Simulation summary

| crystal | system | method | remark | result |
|---|---|---|---|---|
| interstitial H near the interface of HfO2/SiO2 on Si(001) | within the amorphous SiO2 layer, 0.2 Å from its boundary with the upper (001) face of Si (interface 1), q = +1: bound to 2 Si, q = -1: bound to 1 Si | HSE | one site in one model; a metastable level; its depth differs with its charge; this method missed its lab check; includes rebonding | vertical level above valence band of Si (charge 0 to +1) 0.20 eV; relaxation energy after the vertical transition (charge 0 to +1) 0.59 eV; mass-weighted displacement ΔQ between the charge states (+1/0) 9.7 amu^½ Å |
| SiO2 on Si(001) under 1.5% biaxial compression | Si dangling bond (backed by three Si, a centre of the Pb family) near the interface, distance from interface 1 into the Si: 0.9 Å | HSE | one site in one model; one charge is only metastable; this method failed its lab check | vertical level above valence band of Si (charge +1 to 0) 0.20 eV; relaxation energy after the vertical transition (charge +1 to 0) 0.29 eV; mass-weighted displacement ΔQ between the charge states (+1/0) 2.4 amu^½ Å |
| interstitial H in the HfO2/Si(001) interface region | 7.9 Å into the Si from interface 2, the lower (001) face of Si against HfO2, bonded to 2 Si at charge +1, bonded to 1 Si at charge -1 | HSE | one site in one model; a metastable level; this method missed its lab check; includes rebonding | vertical level above valence band of Si (charge -1 to 0) 0.32 eV; relaxation energy after the vertical transition (charge -1 to 0) 0.39 eV; mass-weighted displacement ΔQ between the charge states (0/-1) 5.3 amu^½ Å |
| Si4O5N2 on (001)-oriented Si | Si dangling bond (backed by three Si, a model of the Pb1 centre) near the interface, distance from interface 2 into the Si: 1.1 Å | HSE | one site in one model; this method failed its lab check | vertical level above valence band of Si (charge 0 to -1) 1.40 eV; relaxation energy after the vertical transition (charge 0 to -1) 0.27 eV; vertical level above valence band of Si (charge -1 to 0) 0.69 eV; relaxation energy after the vertical transition (charge -1 to 0) 0.44 eV; mass-weighted displacement ΔQ between the charge states (0/-1) 2.6 amu^½ Å |